With phonons alone in r²SCAN, at 300 K, we obtain for Ni$_3$Li$_5$N$_3$ (P$\bar{6}$2m) a mean free path of electrons at 300 K in r2SCAN, with any correction for spin-orbit coupling of 42.3 nm and a phonon-limited resistivity at 300 K of 2.77 μΩ cm.

Calculations on FeY$_2$SbO$_7$ (Imma) with r2SCAN (remark: without scattering by spins) yield a lattice thermal conductivity along a at 300 K by the Boltzmann equation in r2SCAN of 1.99 W/(m K), a lattice thermal conductivity along b at 300 K by the Boltzmann equation in r2SCAN of 2.26 W/(m K), a lattice thermal conductivity along c at 300 K by the Boltzmann equation in r2SCAN of 2.33 W/(m K), a mean lattice thermal conductivity with one isotope of each element at 300 K by the Boltzmann equation in r2SCAN of 2.19 W/(m K) and a lattice thermal conductivity in its best direction at 300 K by the Boltzmann equation in r2SCAN of 2.33 W/(m K).

With r2SCAN, we obtain for InMg$_2$Sr$_3$ (P$\bar{3}$m1) a width of the hyperbolic range of photon energy of 0.00 eV, a chroma C* of 5, a lightness L* of 84, a redness a* of -4, a yellowness b* of 3 and a least plasma energy over polarisations of 3.21 eV.

Calculations on CoY (Pm$\bar{3}$m) (double counting: fixed, bands: r2scan, kelvin: 600, wavelength: 5000) with r²SCAN+DMFT at 600 K with a fixed double counting yield a paramagnet's gap in DMFT's optics of 0.0 eV, a reflectance at 5000 nm by DMFT of 88 % and a solar absorptance of a flat surface by DMFT of 42.4 %.

With isotropic Eliashberg theory in PBEsol, with spin-orbit coupling, we obtain for Ca3Pt7B2 (R-3m) a superconducting temperature by isotropic Eliashberg theory, with spin-orbit coupling of 0.0 K.

With r2SCAN, we obtain for a (001) slab of Ta$_2$Ba$_3$O$_7$ (I4/mmm) a surface energy of 0.44 J/m².

With r2SCAN, we obtain for Sr2PtGe2 (Immm) a volume of 25.1 Å³ per atom.

Calculations on Ge$_2$Te$_3$ (C2/m) with r2SCAN yield a bulk modulus of 9 GPa.

Calculations on Ba3AlAs3 (Cmce) with r2SCAN yield an energy of formation of -1.28 eV per atom.

With r2SCAN, we obtain for In$_2$PtSr (Cmcm) a density of 8.65 g/cm³, an energy above competing phases of -33 meV/atom, a cohesive energy of 3.87 eV/atom and a states at Fermi level of 0.41 per eV per atom.

With r2SCAN, we obtain for MgTb$_2$Se$_4$ (Fd$\bar{3}$m) (remark: 4f moments left out) a net moment of 0.00 μB per atom.

With HSE06, we obtain for SnIn$_5$Sb$_3$Te (P1) (remark: without spin-orbit coupling) a computed band gap of 0.20 eV.

With r²SCAN+rVV10, we obtain for a (100) slab of HfCu$_3$Te$_4$ (P$\bar{4}$3m) a work function of 4.96 eV.

With r2SCAN, we obtain for ScHf2N3 (P-3m1) a share of the positive part of the expansion at 300 K that modes with a negative Grüneisen parameter cancel, by r2SCAN of 0.00 % and a mean linear thermal expansion at 300 K in the full quasi-harmonic approximation by r2SCAN of 6.9 10⁻⁶/K.

With isotropic Eliashberg theory in r²SCAN, we obtain for Sc2AsSe (R-3m) a superconducting temperature by isotropic Eliashberg theory of 0.0 K.

With r²SCAN with the gap of HSE06, with independent particles, we obtain for MnLa$_2$BaS$_5$ (I4/mcm) a film's extinction coefficient k at 248 nm of 1.25 and a film's refractive index n at 248 nm of 2.75.

Calculations on a (201) slab of Pd$_2$YGe (Pnma) with r2SCAN yield a surface energy of 1.31 J/m².

With r2SCAN, we obtain for a (100) slab of orthorhombic GaLuO$_3$ a surface energy of 1.52 J/m².

Calculations on IrMn$_3$Hf$_2$ (R$\bar{3}$m) with r2SCAN yield a volume of 15.9 Å³ per atom.

With r2SCAN, we obtain for a (10$\bar{1}$4) slab of LuKO$_2$ (R$\bar{3}$m) an ionization potential of 3.83 eV.

Calculations on ZnMgSeS (P3m1) with r²SCAN+rVV10 yield a lattice thermal conductivity along a at 300 K by the Boltzmann equation in r2SCAN of 18.85 W/(m K), a lattice thermal conductivity along b at 300 K by the Boltzmann equation in r2SCAN of 18.85 W/(m K), a lattice thermal conductivity along c at 300 K by the Boltzmann equation in r2SCAN of 13.60 W/(m K), a free path beyond which half of the heat is carried at 300 K by the Boltzmann equation in r2SCAN of 99.2 nm, a mean lattice thermal conductivity with one isotope of each element at 300 K by the Boltzmann equation in r2SCAN of 17.96 W/(m K) and a share of the heat-carrying phonons' scattering that is by four-phonon collisions at 300 K by the Boltzmann equation in r2SCAN of 14.5 %.

Calculations on a (201) slab of InCo$_2$Zr$_2$ (P4/mbm) with r2SCAN yield a surface energy of 1.76 J/m².

With PBEsol, we obtain for ZrNbC2 (R-3m) an energy of formation of -0.80 eV per atom.

Calculations on PtCaSi$_3$ (I4mm) with PBEsol yield a shear modulus of 46 GPa and a Young's modulus of 122 GPa.

With r²SCAN+U, we obtain for lithium manganese arsenate (Pnma) a computed band gap of 2.70 eV.

With r²SCANh, we obtain for Al$_4$GeS$_7$ (Pmn2$_1$) a net moment of 0.00 μB per atom.

Calculations on Ni$_4$MgO$_8$ (R$\bar{3}$m) (temperature: 300, mass of: Mg, mass: 184.0) with Boltzmann equation in r²SCAN+U, with Mg's mass set to 184 yield a mean width of the phonons, as a share of their frequency, at 300 K by the Boltzmann equation in r2SCAN+U, with one element's mass changed of 0.75 %, a share of the lattice thermal conductivity that is tunnelling between modes at 300 K by the Boltzmann equation in r2SCAN+U, with one element's mass changed of 1.88 %, a share of the heat-carrying phonons' scattering that is by four-phonon collisions at 300 K by the Boltzmann equation in r2SCAN+U, with one element's mass changed of 4.5 % and a free path beyond which half of the heat is carried at 300 K by the Boltzmann equation in r2SCAN+U, with one element's mass changed of 40.3 nm.

Calculations on NiTiTeO6 (P42nm) (temperature: 300, grain: 50) with HSE06 (remark: without scattering by spins) yield a lattice thermal conductivity in its best direction at 300 K by the Boltzmann equation in HSE06 of 14.90 W/(m K), a mean lattice thermal conductivity with one isotope of each element at 300 K by the Boltzmann equation in HSE06 of 14.98 W/(m K), a lattice thermal conductivity along a at 300 K by the Boltzmann equation in HSE06 of 14.90 W/(m K), a lattice thermal conductivity along b at 300 K by the Boltzmann equation in HSE06 of 14.90 W/(m K) and a lattice thermal conductivity along c at 300 K by the Boltzmann equation in HSE06 of 14.32 W/(m K).

Calculations on B3 beryllium telluride with r²SCANh yield a net moment of 0.00 μB per atom.

Calculations on Bi$_2$Ca$_4$O$_9$ (P$\bar{3}$c1) with r²SCAN+rVV10 yield a volume of 14.3 Å³ per atom.

Calculations on InY$_4$N$_3$ (P6$_3$/mmc) with HSE06 yield a computed band gap of 0.00 eV.

With harmonic phonons (r²SCAN+U, with PBEsol+U's Born charges), we obtain for VSnO$_4$ (Cmmm) a lowest optical phonon at Γ (negative if imaginary) by r2SCAN+U of 108 cm⁻¹, a highest phonon at Γ without the LO shift by r2SCAN+U of 789 cm⁻¹, a lowest phonon among the waves that double the cell (negative if imaginary) by r2SCAN+U of 78 cm⁻¹, a most imaginary phonon (negative, or 0 if there is none) by r2SCAN+U of 0 cm⁻¹, a top of the phonon spectrum by r2SCAN+U of 809 cm⁻¹ and a mean phonon frequency by r2SCAN+U of 393 cm⁻¹.